Computed values

Formula & Symmetry & Theory & Result \\
\hline
Li2PtBr6 & P-31m & r²SCAN+rVV10 & formation energy from the elements -0.99 eV/atom \\
B$_{2}$FeHf$_{2}$ & P4/mbm & DFT-r2SCAN & plasma frequency 2.61 eV; rms band velocity at the Fermi level 3.11 ×10⁵ m/s; ρ$_{0}$ × λ 24.4 ×10⁻¹⁶ Ω m²; lowest Drude plasma frequency 1.92 eV; maximum plasma frequency 3.63 eV; ρλ along the most favorable axis 13.8 ×10⁻¹⁶ Ω m² \\
MnSe$_{4}$Ti & C2/m & DFT-HSE06 & calculated bandgap energy 0.00 eV \\
MgPt4CuGa2 & R-3m & DFT-r2SCAN & mean Mg Bader volume 4.8 Å³; mean Pt Bader volume 19.7 Å³; mean Cu Bader volume 10.2 Å³; mean Ga Bader volume 10.8 Å³ \\
C$_{8}$H$_{24}$N$_{4}$O$_{20}$P$_{4}$ & P$\bar{1}$ & r²SCAN+rVV10 & volume 9.0 A^3/atom \\
AlPtRh & Pnma & DFT-r2SCAN & resistivity–mean free path product along the worst axis 23.3 ×10⁻¹⁶ Ω m²; spin polarisation of the current 22 % \\
B$_{2}$FeMnY & I$\bar{4}$m2 & DFT-r2SCAN & real part of the relative permittivity at 633 nm 2.1; imaginary part of the dielectric constant at a wavelength of 633 nm 16 \\
Sc2WFe3 & P63/mmc & DFT-r2SCAN & density of states at the Fermi energy including spin-orbit interaction 0.83 per eV per atom; spin-orbit-corrected cohesive energy E$_{coh}$ 4.93 eV/atom \\
La3Ir4P4 & Immm & DFT-r2SCAN & volume 18.7 A^3/atom \\
CuHfNaS$_{2}$Se & Cmcm & DFT-r2SCAN & effective mass of holes in the a direction 0.24 m0; m$_{h}$* along c 0.78 m0 \\
C11H14N2OS & P-1 & r²SCAN+rVV10 & hole effective mass at 6 degrees from the crystallographic a direction 4.6 m0; hole mass along an axis tilted 18° from [101] 9.7 m0; effective mass of holes at 16° to the ac-plane normal 30 m0 \\
Al$_{2}$RhZr$_{6}$ & P$\bar{6}$2m & DFT-r2SCAN & real part of the relative permittivity at 633 nm 2.9; imaginary part of the dielectric constant at a wavelength of 633 nm 23 \\
I$_{5}$Ra$_{4}$Te & Immm & r²SCAN+rVV10 & volume 50.3 A^3/atom \\
Ba2Ti2O5 & Imma & r²SCAN+U & formation energy from the elements -3.13 eV/atom \\
AuFr$_{5}$H$_{4}$ & Immm & r²SCAN+rVV10 & average electron effective mass 0.51 m0 \\
AuFePd & Cmcm & DFT-r2SCAN & mean Fe Bader volume 11.2 Å³; mean Pd Bader volume 16.1 Å³; mean Au Bader volume 17.8 Å³ \\
CaScTiIr2 & I-4m2 & DFT-r2SCAN & Ca 3d projected DOS at the Fermi level (states/eV per Ca atom) 0.25; Sc 3d projected DOS at the Fermi level (states/eV per Sc atom) 0.39; Ti 3d projected DOS at the Fermi level (states/eV per Ti atom) 0.92; Ir 5d projected DOS at the Fermi level (states/eV per Ir atom) 0.19 \\
ClMnO$_{3}$Sr$_{2}$ & P4/nmm & r²SCAN+U & real part of the relative permittivity at 633 nm 3.6; imaginary part of the dielectric constant at a wavelength of 633 nm 0.86 \\
NaNb$_{2}$O$_{8}$P & P2$_{1}$2$_{1}$2$_{1}$ & DFT-HSE06 & calculated bandgap energy 3.96 eV \\
BeIn$_{2}$Po$_{4}$ & I$\bar{4}$ & r²SCAN+rVV10 shifted to the HSE06 gap & refractive index perpendicular to the c axis at 589 nm 4.63; refractive index along the c axis at 589 nm 4.34 \\
Ba2HfRuO6 & Fm-3m & DFT-r2SCAN & d(log moment)/d(log volume) 0.10; inverse volume compressibility 178 GPa \\
CeO$_{6}$Sr$_{2}$Tc & P2$_{1}$/c & r²SCAN shifted to the HSE06 gap & refractive index in the long-wavelength limit 2.21; ε$_{inf}$ 4.89; index of refraction at 589 nm 2.34; zero-frequency electronic birefringence Δn(0) 0.005; birefringence (λ = 589 nm) 0.006; lowest photon energy with direct absorption coefficient α$_{dir}$ ≥ 1 μm⁻¹ 2.87 eV \\
AlCuNbNi & F$\bar{4}$3m & DFT-r2SCAN & volume-normalised absorption cross-section of a small spherical particle in water over 400–700 nm 12 μm²/μm³; volume-normalised absorption cross-section of a small spherical particle in water over 700–1350 nm 5.0 μm²/μm³ \\
AlBa$_{2}$MoO$_{6}$ & C2/m & DFT-HSE06 & calculated bandgap energy 1.57 eV \\